Calculated properties

| formula | space group | method | birefringence at 589 nm | refractive index n (λ = 589 nm) | computed optical absorption edge minus bandgap [eV] |
|---|---|---|---|---|---|
| alpha-Cs3Sb2Cl9 | P-3m1 | an independent-particle absorption spectrum (r2SCAN+rVV10, shifted to HSE06's gap) | 0.012 | 2.12 | 0.14 |
| In₂Sn₁₇ | C2 | an independent-particle absorption spectrum (r2SCAN+rVV10, shifted to HSE06's gap) | 0.267 | 4.45 | 0.37 |
| NaLiSi2C4 | P3m1 | an independent-particle absorption spectrum (r2SCAN+rVV10, shifted to HSE06's gap) | 0.090 | 2.57 | 0.00 |
| NaSbSe₂ | C2/c | an independent-particle absorption spectrum (r2SCAN+rVV10, shifted to HSE06's gap) | 0.535 | 3.71 | 0.32 |